Task: estimate the rVV10 result for a 2D slab of Sc2S2BrI (Pmm2, orthorhombic) (2-layer) (remark: doubtful).
Answer: electron affinity χ 4.5 eV

Q: What does r2SCAN-L give for Mg6Sb2N (Fm-3m, cubic)?
A: The average volume per atom is 19 Å³ per atom.

Task: estimate the HSE06 result for C substituting for N (site 2 of 8) in HfW3Mo4N8 (Pm) (1 in 16) (remark: doubtful: it includes the strain energy of another functional's geometry).
Answer: energy of substitution 1.1 eV

Task: estimate the r2SCAN result for Ca4Ag3PdZn2 (C2, monoclinic).
Answer: average bond length from Pd to its 10 closest atoms 2.967 Å and average bond length from Ag to its 10 closest atoms 3.012 Å

Task: estimate the PBEsol result for the (10-10) facet of TiNbSi (P-62m, hexagonal) (11.7 Å thick).
Answer: surface energy per unit area 2.7 J m-2

Task: estimate the HSE06 result for a 2D slab of Ta2WMoO11 (R3m, rhombohedral) (layer count 1) (remark: doubtful: it includes the strain energy of another functional's geometry).
Answer: ΔE_f -2.4 eV atom⁻¹

Task: estimate the MACE-MPA-0 (machine-learned potential) result for Ti5V3O16 (P1, triclinic).
Answer: aggregate shear-wave velocity V_S 4.124 km/s and Debye temperature Θ_D from the average sound velocity 618.4 K

Task: estimate the PBEsol result for CaMo2O6 (C2/m, monoclinic) (remark: doubtful: the gap is so narrow that the bands may be inverted).
Answer: conduction-band effective mass 1.60 mₑ

Q: What does r2SCAN give for the (010) facet of ZrNbNiP (P2_1/m, monoclinic) (5.3 Å thick)?
A: The surface energy per unit area is 2.4 J m-2.

Task: estimate the r2SCAN result for S(Te) in BeTe (F-43m, cubic) (substitution level 1/27).
Answer: unit-cell parameter a 5.631 Å, average distance from the impurity site to the 4 nearest atoms 2.211 Å and volume change per atom -1.471 %

Q: What does HSE06 give for the (010) surface of Ti2PtAl3 (Cmmm) (12.0 Å film) (remark: doubtful: it includes the strain energy of another functional's geometry)?
A: The surface energy per unit area is 2.1 J m-2.

Q: What does PBEsol give for the (101) facet of Fe5Al4Si (P4/mmm, tetragonal) (8.3 Å thick) (remark: doubtful)?
A: The avg. NN distance r_NN is 2.407 Å, the z_max − z_min of the slab's atomic positions is 7.867 Å and the minimum interatomic distance is 2.325 Å.

Task: estimate the SG4 result for the (101) surface of Y3CuZn2 (P4/mmm) (6.6 Å film).
Answer: electronic DOS in a window of about ±0.2 eV centered on the Fermi energy 1.132 states/eV per atom

Task: estimate the SOGGA result for Se(Sb) (site 4 of 5) in In7PAsSb5 (P1, triclinic) (substitution level 1/10) (remark: doubtful: it includes the strain energy of another functional's geometry).
Answer: energy of substitution -0.4 eV

Task: estimate the BEEF-vdW result for Cd(Bi) in anti-ThCr2Si2-type La2BiO2 (substitution level 1/5) (remark: doubtful: it includes the strain energy of another functional's geometry).
Answer: energy of substitution 0.9 eV

Q: What does PBEsol give for Mg2LaAg (F-43m)?
A: The electronic DOS in a window of about ±0.4 eV centered on the Fermi energy is 0.576 states/eV per atom.

Task: estimate the PBEsol result for the (010) facet of Cd3ZnSe3Te (Cm, monoclinic) (6.4 Å thick).
Answer: electron affinity χ 3.9 eV

Q: What does PBEsol give for the (001) surface of TiTaMo2 (Cmcm) (6.7 Å film)?
A: The work function Φ is 4.7 eV.

Q: What does PET-OMAD-S (machine-learned potential) give for Cd6S5Se (C222, orthorhombic)?
A: The ΔE_f is -0.6 eV atom⁻¹.

Task: estimate the HSE06 result for the (110) facet of Tl4ZrTe4 (C2/m, monoclinic) (16.2 Å thick).
Answer: surface energy per unit area 0.2 J m-2

Q: What does PBEsol give for Cr substituting for Ru (site 1 of 2) in PbSnRu2O6 (R3) (1 in 6) (remark: doubtful)?
A: The energy of substitution is -2.8 eV.

Q: What does DD-r2SCANH give for V(Al)^{×} in Ga2AlP3 (Cc, monoclinic) (48-atom host supercell)?
A: The calculated largest energy gap near the Fermi level is 1.273 eV and the largest single-site spin moment (m_max) is 0.390 Bohr magnetons.

Task: estimate the r2SCAN+rVV10 result for Pt(Hf) in 1T-HfTe2 (substitution level 1/9).
Answer: unit-cell parameter a 3.962 Å, c lattice constant 6.777 Å, average distance from the impurity site to the 6 nearest atoms 2.745 Å and volume change per atom -0.377 %

Task: estimate the rMS-RPBEl result for V(Na)^{×} in Na2TiF6 (P-31m, trigonal) (27-atom host supercell).
Answer: net spin magnetic moment per cell 1 Bohr magnetons and largest single-site spin moment (m_max) 0.157 Bohr magnetons

Q: What does r2SCAN give for a neutral Al vacancy (site 1 of 3) in ZrAl3 (C2/m) (32-atom cell)?
A: The mean outward relaxation of the nearest neighbours around the defect is -0.016 Å and the maximum host-atom displacement is 0.048 Å.

Q: What does r2SCAN give for the (101) facet of MgZrN2 (I4_1/amd, tetragonal) (16.0 Å thick)?
A: The avg. NN distance r_NN is 2.153 Å, the z_max − z_min of the slab's atomic positions is 14.77 Å and the minimum interatomic distance is 2.060 Å.

Q: What does r2SCAN give for AlBiTaNbO8 (P2) (remark: doubtful: the cell and its end members may not have kept one structure)?
A: The energy of mixing ΔE_mix (reference states: Bi2TaNbO8 and Al2TaNbO8, both in space group P2) is 96.23 meV/atom.

Task: estimate the PBEsol result for a (11-20)-oriented film of Ir2CoAl (thickness t ≈ 8 Å).
Answer: magnetic moment 0.3 Bohr magnetons per atom

Q: What does LDA give for K2NaIrH6 (Fm-3m, cubic)?
A: The conduction-band effective mass is 0.46 mₑ.

Task: estimate the r2SCAN result for V(Al)^{×} (next to 2 As and 2 P) in Al2PAs (C2, monoclinic) (relative to the pure elements, supercell of 36 atoms) (remark: doubtful: the cell, or its vacuum, may be too small for this result).
Answer: formation energy 4.4 eV

Task: estimate the LAK result for the (10-10) facet of Pb4Cd2Se5Te (P-3m1, trigonal) (3.7 Å thick) (remark: doubtful: it includes the strain energy of another functional's geometry).
Answer: surface energy per unit area 0.3 J m-2

Task: estimate the r2SCAN result for the (001) surface of Ti2NbPd8 (C2/m) (12.0 Å film).
Answer: work function Φ 4.0 eV